Simulation summary

| Formula | Space group | System | measured | Method | Remark | εs |
|---|---|---|---|---|---|---|
| aluminum nitride | - | +1% biaxial strain in the (0001) plane | unstrained AlN (wurtzite, P63mc): static permittivity = 9.14 (average) | r2SCAN+D4 | - | 8.3 |
| CdInAlO4 | R3m | - | - | DFT-PBEsol | doubtful | 10.5 |
| aluminum arsenide | - | - | static permittivity = 10.1 (zincblende, 298 K) | DFT (LDA) | - | 11.4 |
| ordered Ge₀.₅Si₀.₅C | P-4m2, tetragonal | -0.75% biaxial strain in the (001) plane | - | DFT-PBE | - | 10.7 |